* hydrogen-terminated silicon (110) with one Si-H bond per top-layer atom, etch step (*Si)(*SiH)2SiH + HF(g) + H2O(g) → (*Si)(*SiH)SiHF + *SiH2 + H2O(g) (HF breaking the Si-Si chain bond, with H2O as the proton's relay), 1.25 nm² surface cell: r²SCAN+rVV10 (remark: its k-points omit Γ, so the gap may be too wide) calculated gap between the highest occupied and lowest unoccupied levels of the thin slab before reaction, including surface states 2.07 eV, calculated Eg of the thin slab at the TS, surface states included 1.83 eV, calculated band gap Eg of the thin slab after reaction (surface states included, any gas-phase product removed) 2.06 eV
* dissociation step *CCHCHC(C)C → *CCHCHCC + *C on the (211) facet of Ir: harmonic transition-state theory on RPBE//rev-vdW-DF2 log10 of the forward rate constant in s⁻¹ at 200 °C -2.0, log10 of the forward rate constant in s⁻¹ at 300 °C 0.8, log10 of the forward rate constant in s⁻¹ at 400 °C 2.7, log10 of the site-normalized backward rate constant in s⁻¹ at unit coverages, 300 °C 0.7
* Al (space group Fm-3m), free-standing 1.83 nm thick (110) film, 13 atomic layers, 300 K, current along [001]: RPBE on rescaled r²SCAN geometries (remark: not checked against measurements) width-normalized ballistic conductance 29.9 G₀/nm, ballistic electrical conductance divided by cross-section area 1.24 ×10¹⁵ S/m², area-normalized ballistic conductance relative to bulk 0.812, CRTA conductivity divided by the bulk value at identical τ 0.744
* O vacancy capturing one H in amorphous Ga-Zn-O (Ga:Zn = 1:5), charge state -1, H bonded to two Zn atoms (1.69 and 1.74 Å), closest O 2.42 Å away from H: DFT-r2SCAN (remark: a learned potential made the glass; this method's wavenumbers just missed their lab check) maximum harmonic vibrational wavenumber of H 1482 cm-1, net Bader charge of H -0.49 e
* amorphous Al3O3N with one added Ru atom, charge state -1, EF at midgap, averaged over the lowest-energy site of each cell: HSE06 on r²SCAN geometries (remark: not checked against measurements; a learned potential made the glass) solution energy referenced to the isolated Ru atom 0.00 eV
* the reaction chain-C6* → 2 CCC* on Ru/Si-terminated CsCl-type RuSi(110), chain-C6: a chain of bare carbon atoms: optB88-vdW//rev-vdW-DF2 (remark: the same calculation in rev-vdW-DF2 missed its lab check) reaction barrier measured from the adsorbed reactant 1.83 eV
* gas-phase TS connecting the reactants SiCl(CH3)3 and SiH(NH2)3 with the products SiH(CH3)3 and SiCl(NH2)3, singlet path; second reactant: a molecular model of a hydride on nitride; surface modeled: silicon nitride: ωB97X-D3(BJ) imaginary-mode wavenumber (magnitude) 132 cm-1, d(Si–Si) of the additional bond between the reactants 3.02 Å, Mayer bond order for the extra Si-Si bond linking the two reactants 0.16, net charge of the first reactant fragment from Hirshfeld population analysis -0.13 e
* dissociation of adsorbed SiCl2I into SiClI* and Cl* on Si-terminated t-MoSi2(112) (tetragonal): harmonic transition-state theory on optB88-vdW//rev-vdW-DF2 (remark: the same calculation in rev-vdW-DF2 missed its lab check on barriers; the saddle has no imaginary mode on a rigid slab) log10 of the forward rate constant in s⁻¹ at 200 °C 10.0, log10 of the forward rate constant in s⁻¹ at 300 °C 10.4, log10 of the forward rate constant in s⁻¹ at 400 °C 10.7, log10 of the site-normalized backward rate constant in s⁻¹ at unit coverages, 300 °C 7.5
* vacant O site in amorphous In2O3: DFT-r2SCAN (remark: a learned potential made the glass; not checked against measurements) spread (σ) between samples of the long-range migration energy barrier from the most stable site, charge +2 0.26 eV
* alpha-quartz SiO2 (space group P3221), C on Si's site next to interstitial Li, charge 0, C1 symmetry, local vibrational mode: the 2nd highest of 3, mainly a stretch of O-C, in a phonon gap: RPBE at r²SCAN's lattice (remark: its lab check passed, but had no case like this) ω_harm 958 cm-1
* an O vacancy with added N near the interface of amorphous Al2O3 on amorphous InGaZnO4, 1.2 Å into the amorphous Al2O3 from interface 1: DFT-r2SCAN (remark: one site in one model; includes a wider rearrangement of the stack; not checked against measurements) Eb(N) at constant q = +1 (vs. free N atom, Eb > 0 means bound) 2.67 eV, Eb(N) at constant q = 0 (vs. free N atom, Eb > 0 means bound) 4.54 eV
* reactant complex of the gas-phase reaction Si(CH3)3(N(CH3)2) + Si(OH)3(Si(OH)3) → Si(CH3)3(Si(OH)3) + Si(OH)3(N(CH3)2), singlet; second reactant: a molecular model of an oxygen vacancy, which is an Si-Si bond; surface modeled: silica: PW6B95-D3(BJ)//ωB97X-D3(BJ) (remark: not checked against measurements) H − H(separated reactants) at 298 K -42.9 kJ/mol
* P substitution for Al at the coincidence-lattice interface between RhAl(110) and O-terminated α-quartz SiO2(0001), solute coverage 1 atom per 1.25 nm², 10:6 coincidence cell, 0° rotation, SiO2 strained 0.9% and -1.1%: RPBE (remark: not checked against measurements; an idealized interface, with no sites tried inside the SiO2; the partner has distorted) lowest segregation energy, referenced to a substitutional site in bulk RhAl (negative values favour segregation) -1.55 eV
* dissociation of adsorbed H2O into OH* and H* on Al-terminated Al3Ti(110): harmonic transition-state theory on optB88-vdW//rev-vdW-DF2 (remark: the same calculation in rev-vdW-DF2 missed its lab check on barriers) log10 of the forward rate constant in s⁻¹ at 200 °C 8.2, log10 of the forward rate constant in s⁻¹ at 300 °C 8.9, log10 of the forward rate constant in s⁻¹ at 400 °C 9.4, log10 of the site-normalized backward rate constant in s⁻¹ at unit coverages, 300 °C 0.5, log10 of the reactive sticking probability at 300 °C -2.1
* single gas-phase pair of neutral Mn and Cu atoms, lowest electronic state found, head-on collision, vs. center-of-mass energy: scalar-relativistic ωB97M-V (remark: not checked against measurements) r_min at 1000 eV 0.523 Å, r_min at 3000 eV 0.3697 Å
* the gas-phase reaction Hf(OMe)4(thf) → Hf(OMe)4 + THF, thf: tetrahydrofuran: a collision-limit estimate on ωB97M-V//PBE0-D3(BJ) (remark: not checked against measurements) log10 of an upper bound on the high-pressure rate constant in s⁻¹ at 200 °C 12.2
* tetragonal LuPt2Si2 (space group No. 139), geometry optimized at the r²SCAN level: r²SCAN + Boltzmann transport with a constant relaxation time (remark: this method missed its lab check on Hall coefficients for a constant mean free path; a component's sign depends on the scattering that is assumed) weak-field ordinary Hall coefficient at 295 K with the magnetic field along the a axis 1.74 ×10⁻¹⁰ m³/C, low-field ordinary Hall coefficient RH at 295 K for B ∥ c -0.883 ×10⁻¹⁰ m³/C, orientationally averaged weak-field ordinary Hall coefficient at 295 K 0.866 ×10⁻¹⁰ m³/C
* single gas-phase pair of neutral Ca and Mo atoms, spin treatment: unrestricted, state: lowest found: scalar-relativistic CCSD(T) (remark: less sure, as one determinant describes the pair poorly; unlike r2SCAN's) N↑ − N↓ at 1.8 Å separation 2
* GaMe3 adsorbed on amorphous HfO2 with 6.7 OH per nm², molecular adsorption, coverage 0.84 nm⁻²: ωB97M-V//r²SCAN+rVV10 (remark: not checked against measurements; one small patch, and a learned potential made the glass) energy of adsorption, negative when adsorption is favorable -1.12 eV
* GaN (space group P63mc), Bi on N's site at the I1 stacking fault on (0001), charge 0: HSE06 on r²SCAN geometries (remark: not checked against measurements) E_seg at the site nearest the fault plane, negative for binding -0.074 eV, E_seg at the most stable site near the fault, negative for binding -0.098 eV
* bare Co(0001) slab, surface Co atom (bonded to 9 Co, and to Si and Cl of the adsorbate; 0.2 Å above the adsorbate-free surface's top heavy atom) beside reacted Si(nPr)Cl3 (split into C3H7ClSi (on Co) and 2 × Cl (on Co)), surface coverage 1.19 nm⁻²: RPBE ΔSCF on r²SCAN+rVV10 geometries (remark: its lab check passed, but had no case like this; its calibration, in a metal, may not carry over; other products may be lower; about the mean of a spin-split line) Co 2p3/2 binding energy (referenced to the Fermi level, calibrated to one measured line) 778.13 eV
* H interstitial in amorphous In-Sn-Zn-O (In:Sn:Zn = 3:1:2), 145-atom cell, configuration 1: r²SCAN + transition-state theory (remark: a learned potential made the glass; not checked against measurements) proton/deuteron diffusivity ratio (100 °C) 4.9, proton/deuteron diffusivity ratio (200 °C) 3.2, proton/deuteron diffusivity ratio (300 °C) 2.4, proton/deuteron diffusivity ratio (400 °C) 1.9
* amorphous InGaZnO4 quenched at 3 K/ps, Ga atom (bonded to 5 O; 3.31 Å from the defect) at an O vacancy holding one H (charge +1; as H on metal; the missing O was bonded to 1 In, 1 Ga and 2 Zn; nearest metals Zn at 1.8 Å, In at 2.2 Å, Zn at 2.3 Å, Zn at 3.0 Å and Ga at 3.1 Å): LAK on r²SCAN geometries (remark: such values missed their lab check; a learned potential made the glass) ⁷¹Ga QCC (C_Q) 7.8 MHz
* amorphous In-Ga-Zn oxide (In:Ga:Zn = 1:2:1), O atom (bonded to 3 Ga at 1.83 to 2.08 Å), defect-free, quenched sample 2: HSE06 on r²SCAN geometries (remark: such values missed their lab check; a learned potential made the glass) ¹⁷O quadrupolar coupling constant C_Q 5.74 MHz